compound  space group  theory  heat of formation [eV per atom]
Au1 Bi3 Pd1  Pm  r2SCAN+rVV10  -0.10